Computed values

Crystal & Case & Functional & Remark & Transition level above valence band of amorphous InGaZnO4 (+6/+5) [eV] \\
\hline
V_O + 2 N (replacing 2 O beside the vacancy) near the a-InGaZnO$_4$/a-SiO$_2$ interface (model no. 2) & in the amorphous InGaZnO$_4$, 1.3 Å away from interface 2 & TASK & one site in one model; the glass itself may hold the carrier; the defect moves or rebonds away from this site; includes a wider rearrangement of the stack; an unsure charge correction; the same calculation in HSE06 missed its lab check & 0.33 \\